Calculated properties

We ran r²SCAN on the Rh(fcc)/Ta(bcc, 7 ML)/Rh(fcc) stack in the (111)/(110)/(111) orientation (listed from the bottom up, matched at 11:9:11 surface cells, strained by up to 0.4%, each crystal's close-packed rows turned from the last one's by 5° then 5°, the two leads aligned) (remark: an idealized interface) and found that its interlayer distance between Ta and the upper Rh is 2.21 Å and its closest Ta–Rh contact distance between the Ta and the overlying Rh is 2.59 Å.
When the hcp Ru(0001) / 1 atomic plane of hcp Ti(0001) / hcp Ru(0001) junction (listed from the bottom up, matched at 16:13:16 surface cells, strained by up to 1.5%, each crystal's close-packed rows turned from the last one's by 14° then 14°) is calculated with r²SCAN (remark: an idealized interface), the interplanar spacing across the interface between the lower Ru and the Ti is 2.14 Å and the Ru–Ti distance of closest approach between the Ti interlayer and the Ru beneath it is 2.37 Å.
We ran r²SCAN on the fcc Cu(111) / δ-Ni2Si(010) junction (listed from the bottom up, matched at 20:3 surface cells, strained by up to 2.3%, each crystal's close-packed rows turned from the last one's by 1°) (remark: an idealized interface) and found that its interlayer separation at the Cu/Ni₂Si interface, Cu underneath is 2.09 Å, its nearest-neighbor Cu-Si separation between the lower Cu and the upper Ni₂Si is 2.30 Å and its nearest-neighbor Cu-Ni separation between the lower Cu and the upper Ni₂Si is 2.35 Å.
We ran r²SCAN on the interface joining the (111) face of fcc aluminum to the (110) face of CsCl-type RuAl (listed from the bottom up, matched at 13:7 surface cells, strained by up to 1.2%, close-packed rows parallel) (remark: an idealized interface) and found that its interlayer separation at the Al/RuAl interface, Al underneath is 2.16 Å, its shortest Al-Al distance (between the lower Al and the upper RuAl) is 2.71 Å and its nearest-neighbor Al-Ru separation between the lower Al and the upper RuAl is 2.44 Å.
When the bcc Mo(001) / Ni-terminated CsCl-type NiAl(001) junction (listed from the bottom up, matched at 4:5 surface cells, strained by up to 0.8%, each crystal's close-packed rows turned from the last one's by 27°) is calculated with r²SCAN (remark: an idealized interface), the interlayer separation at the Mo/NiAl interface, Mo underneath is 1.54 Å, the nearest-neighbor Mo-Al separation between the lower Mo and the upper NiAl is 2.92 Å and the nearest-neighbor Mo-Ni separation between the lower Mo and the upper NiAl is 2.29 Å.
We ran r²SCAN on the interface joining the (111) face of fcc copper to the (110) face of CsCl-type RuSi (listed from the bottom up, matched at 20:9 surface cells, strained by up to 1.1%, each crystal's close-packed rows turned from the last one's by 14°) (remark: an idealized interface) and found that its interlayer separation at the Cu/RuSi interface, Cu underneath is 2.25 Å, its nearest-neighbor Cu-Si separation between the lower Cu and the upper RuSi is 2.32 Å and its nearest-neighbor Cu-Ru separation between the lower Cu and the upper RuSi is 2.52 Å.
When the D023 Al3Zr(114) / 7 atomic planes of Ta-terminated rock-salt TaN(111) / D023 Al3Zr(114) junction (listed from the bottom up, matched at 1:7:1 surface cells, strained by up to 3.5%, each crystal's close-packed rows turned from the last one's by 26° then 26°, the two leads aligned) is calculated with r²SCAN (remark: an idealized interface), the interplanar spacing across the interface between TaN and the upper Al₃Zr is 2.39 Å, the closest N-Al approach between the TaN and the upper Al₃Zr is 3.50 Å, the closest Ta-Al approach between the TaN and the upper Al₃Zr is 2.64 Å and the closest Ta-Zr approach between the TaN and the upper Al₃Zr is 2.87 Å.
When the bcc Mo(110) / 4 atomic planes of CsCl-type RuAl(110) / bcc Mo(110) junction (listed from the bottom up, matched at 4:2:4 surface cells, strained by up to 2.8%, close-packed rows parallel) is calculated with r²SCAN (remark: an idealized interface), the d between underlying molybdenum and RuAl is 2.20 Å, the shortest Mo–Al interatomic distance at the lower Mo/RuAl interface is 2.77 Å and the shortest Mo–Ru interatomic distance at the lower Mo/RuAl interface is 2.59 Å.
When the hcp Ru(0001) / L12 Al3Sc(111) junction (listed from the bottom up, matched at 13:3 surface cells, strained by up to 1.3%, each crystal's close-packed rows turned from the last one's by 16°) is calculated with r²SCAN (remark: an idealized interface), the interlayer separation at the Ru/Al₃Sc interface, Ru underneath is 2.20 Å, the nearest-neighbor Ru-Al separation between the lower Ru and the upper Al₃Sc is 2.43 Å and the nearest-neighbor Ru-Sc separation between the lower Ru and the upper Al₃Sc is 2.47 Å.
We ran r²SCAN on the L12 Al3Sc(111) / 7 atomic planes of N-terminated rock-salt TaN(111) / L12 Al3Sc(111) junction (listed from the bottom up, matched at 4:13:4 surface cells, strained by up to 2.1%, each crystal's close-packed rows turned from the last one's by 14° then 14°, the two leads aligned) (remark: an idealized interface) and found that its interplanar spacing across the interface between TaN and the upper Al₃Sc is 1.53 Å, its closest N-Al approach between the TaN and the upper Al₃Sc is 1.84 Å, its closest N-Sc approach between the TaN and the upper Al₃Sc is 2.13 Å, its closest Ta-Al approach between the TaN and the upper Al₃Sc is 2.89 Å and its closest Ta-Sc approach between the TaN and the upper Al₃Sc is 3.00 Å.
We ran r²SCAN on the fcc Ir(111) / 4 atomic planes of W2N (fcc metal with ordered N in half of its octahedral holes)(001) / fcc Ir(111) junction (listed from the bottom up, matched at 15:5:15 surface cells, strained by up to 2.8%, each crystal's close-packed rows turned from the last one's by 4° then 4°, the two leads aligned) (remark: an idealized interface; a layer is distorted or partly rebuilt) and found that its interface spacing between W₂N and the top Ir is 2.41 Å, its minimum N–Ir separation across the W₂N/upper Ir interface is 2.84 Å and its minimum W–Ir separation across the W₂N/upper Ir interface is 2.45 Å.
We ran r²SCAN on the Ti-terminated C49 TiSi2(010) / 4 atomic planes of hcp Ru(0001) / Ti-terminated C49 TiSi2(010) junction (listed from the bottom up, matched at 6:12:6 surface cells, strained by up to 2.4%, each crystal's close-packed rows turned from the last one's by 13° then 13°) (remark: an idealized interface) and found that its interlayer spacing (between the Ru and the upper TiSi2) is 2.15 Å, its min. interfacial d(Ru-Si) (Ru layer to top TiSi₂) is 2.42 Å and its min. interfacial d(Ru-Ti) (Ru layer to top TiSi₂) is 2.42 Å.
When the fcc Cu(111)/Ta-terminated rocksalt TaN(111)/fcc Cu(111) heterostructure with a TaN thickness of 15 atomic planes (listed from the bottom up, matched at 13:9:13 surface cells, strained by up to 1.5%, each crystal's close-packed rows turned from the last one's by 14° then 14°, the two leads twinned) is calculated with r²SCAN (remark: an idealized interface), the interface spacing between TaN and the top Cu is 2.11 Å, the minimum N–Cu separation across the TaN/upper Cu interface is 3.34 Å and the minimum Ta–Cu separation across the TaN/upper Cu interface is 2.56 Å.
When the fcc Al(111)/hcp Ru(0001)/fcc Al(111) junction with 4 atomic layers of Ru (listed from the bottom up, strained by up to 3%, close-packed rows parallel, the two leads aligned) is calculated with r²SCAN (remark: an idealized interface), the interlayer distance between Ru and the upper Al is 2.02 Å and the closest Ru–Al contact distance between the Ru and the overlying Al is 2.58 Å.
When the W(110)/CoSi(001) contact (bcc W, B20 CoSi) (listed from the bottom up, matched at 8:3 surface cells, strained by up to 1.9%, each crystal's close-packed rows turned from the last one's by 10°) is calculated with r²SCAN (remark: an idealized interface), the interlayer separation at the W/CoSi interface, W underneath is 2.38 Å, the nearest-neighbor W-Si separation between the lower W and the upper CoSi is 2.41 Å and the nearest-neighbor W-Co separation between the lower W and the upper CoSi is 2.38 Å.
When the fcc Ir(111)/hcp Re(0001)/fcc Ir(111) junction with 4 atomic layers of Re (listed from the bottom up, strained by up to 1%, close-packed rows parallel, the two leads aligned) is calculated with r²SCAN (remark: an idealized interface), the interplanar spacing across the interface between the lower Ir and the Re is 2.16 Å and the Ir–Re distance of closest approach between the Re interlayer and the Ir beneath it is 2.68 Å.
We ran r²SCAN on the fcc Cu(111) / Ti-terminated C49 TiSi2(010) junction (listed from the bottom up, matched at 16:7 surface cells, strained by up to 0.5%, close-packed rows parallel) (remark: an idealized interface) and found that its interlayer separation at the Cu/TiSi₂ interface, Cu underneath is 2.18 Å, its nearest-neighbor Cu-Si separation between the lower Cu and the upper TiSi₂ is 2.41 Å and its nearest-neighbor Cu-Ti separation between the lower Cu and the upper TiSi₂ is 2.45 Å.
When the bcc W(110)/fcc Rh(111) interface (listed from the bottom up, matched at 5:6 surface cells, strained by up to 1.9%, each crystal's close-packed rows turned from the last one's by 19°) is calculated with r²SCAN (remark: an idealized interface; a lower structure may exist), the interlayer spacing at the W (bottom)/Rh (top) interface is 2.25 Å and the min. interfacial d(W-Rh) (bottom W to top Rh) is 2.44 Å.
We ran r²SCAN on the bcc Mo(110) / fcc Rh(111) junction (listed from the bottom up, matched at 9:11 surface cells, strained by up to 2.2%, each crystal's close-packed rows turned from the last one's by 5°) (remark: an idealized interface) and found that its interlayer spacing at the Mo (bottom)/Rh (top) interface is 2.20 Å and its min. interfacial d(Mo-Rh) (bottom Mo to top Rh) is 2.57 Å.
When the bcc Mo(110) / one sheet of graphene / CsCl-type NiAl(110) junction (listed from the bottom up, matched at 19:26:12 surface cells, strained by up to 2.5%, each crystal's close-packed rows turned from the last one's by 5° then 8°, taking the sheet's zigzag rows) is calculated with r²SCAN+rVV10 (remark: an idealized interface), the interlayer spacing (between the lower Mo and the graphene) is 2.28 Å and the shortest Mo-C distance (between the lower Mo and the graphene) is 2.24 Å.
When the hcp Ru(0001) / 7 atomic planes of bcc Ta(110) / hcp Ru(0001) junction (listed from the bottom up, matched at 11:9:11 surface cells, strained by up to 0.1%, each crystal's close-packed rows turned from the last one's by 5° then 5°) is calculated with r²SCAN (remark: an idealized interface), the interlayer distance between Ta and the upper Ru is 2.28 Å and the closest Ta–Ru contact distance between the Ta and the overlying Ru is 2.57 Å.
When the bcc Mo(110) / Pmmn Cu3Al(100) junction (listed from the bottom up, matched at 10:3 surface cells, strained by up to 1.1%, each crystal's close-packed rows turned from the last one's by 5°) is calculated with r²SCAN (remark: an idealized interface), the interlayer separation at the Mo/Cu₃Al interface, Mo underneath is 2.29 Å, the nearest-neighbor Mo-Al separation between the lower Mo and the upper Cu₃Al is 2.70 Å and the nearest-neighbor Mo-Cu separation between the lower Mo and the upper Cu₃Al is 2.66 Å.
When the fcc Rh(111)/hcp Re(0001)/fcc Rh(111) junction with 4 atomic layers of Re (listed from the bottom up, strained by up to 1.7%, close-packed rows parallel, the two leads aligned) is calculated with r²SCAN (remark: an idealized interface; a lower structure may exist), the interplanar spacing across the interface between the lower Rh and the Re is 2.14 Å and the Rh–Re distance of closest approach between the Re interlayer and the Rh beneath it is 2.65 Å.
When the fcc Cu(111) / Al3-terminated C15 Al2La(111) junction (listed from the bottom up, matched at 16:3 surface cells, strained by up to 0.8%, each crystal's close-packed rows turned from the last one's by 30°) is calculated with r²SCAN (remark: an idealized interface; a lower structure may exist), the interlayer separation at the Cu/Al₂La interface, Cu underneath is 2.04 Å, the nearest-neighbor Cu-Al separation between the lower Cu and the upper Al₂La is 2.35 Å and the nearest-neighbor Cu-La separation between the lower Cu and the upper Al₂La is 3.39 Å.